Simulation summary

a-InGaZnO4 cooled at a rate of 3 × 10¹² K/s, O atom (bonded to 3 In and 1 Ga; 3.05 Å from the defect) at an O vacancy (charge 0; the missing O was bonded to 1 In, 1 Ga and 2 Zn; nearest metals Zn at 1.7 Å, Ga at 1.8 Å, Zn at 2.3 Å, In at 2.4 Å and Zn at 2.9 Å) | r²SCAN (remark: such values missed their lab check; a learned potential made the glass) | ¹⁷O NMR quadrupolar coupling parameter C_Q -1.88 MHz | quadrupole asymmetry parameter η 0.48
amorphous oxide with a metal composition of In:Ga:Zn = 1:3:2, O atom (bonded to 1 Ga and 3 Zn at 1.86 to 2.07 Å), quenched structure 5, no defects | r²SCAN (remark: such values missed their lab check; a learned potential made the glass) | ¹⁷O NMR quadrupolar coupling parameter C_Q -3.04 MHz | quadrupole asymmetry parameter η 0.78
amorphous oxide with a metal composition of In:Ga:Zn = 3:2:1, O atom (bonded to 1 In and 2 Ga; 2.74 Å from the defect) at interstitial H (charge +1; as a hydroxyl; nearest metals Ga at 2.4 Å, In at 2.6 Å, Zn at 2.6 Å, Ga at 2.8 Å and In at 3.1 Å) | r²SCAN (remark: such values missed their lab check; a learned potential made the glass) | ¹⁷O NMR quadrupolar coupling parameter C_Q -4.69 MHz | quadrupole asymmetry parameter η 0.52
amorphous oxide with a metal composition of In:Ga:Zn = 3:1:2, O atom (bonded to 2 In and 1 Ga at 1.85 to 2.12 Å), quenched structure 1, no defects | HSE06 on r2SCAN geometries (remark: such values missed their lab check; a learned potential made the glass) | ¹⁷O NMR quadrupolar coupling parameter C_Q 5.26 MHz